formula  method  remark  shortest distance to an Cl atom at the most stable adsorption site [Å]  vertical distance above the outermost atom of the clean surface, at the minimum-energy site [Å]  Bader charge q in the most favorable site [e]  Hirshfeld spin moment (absolute value) of the adsorbed atom at its global-minimum adsorption site [Bohr magnetons]
single Sb adatom on Cl-terminated Si(111) (one Cl per surface Si atom)  r2SCAN+rVV10  the adatom is metastable, as it's lower once it enters or rearranges the surface  3.90  3.22  0.04  2.87